Crystal, Space group, Case, Functional, Result
Al2AsBi, I-42d, "(110) surface, 4.3 Å film", DFT-PBEsol, surface energy σ 0.50 J/m2
tetragonal La4CuZn, P4/mmm, -, MACE-MPA-0 (machine-learned potential), C44 16.94 GPa; Voigt-Reuss-Hill Poisson ratio ν_VRH 0.300; isotropic aggregate VP 2.888 km s⁻¹; polycrystalline transverse sound velocity 1.542 km s⁻¹; ΘD (elastic) 166.1 K